Calculated properties

MACE-MPA-0 (machine-learned potential) predicts that ScTiCu2 in P4/mmm (-1.2% biaxial strain in the (001) plane) has a V/N of 15.8 Å³/atom. SevenNet-l3i5 (machine-learned potential) gives Ba2SrHf3O9 in P-3m1 a V/N of 14.6 Å³/atom.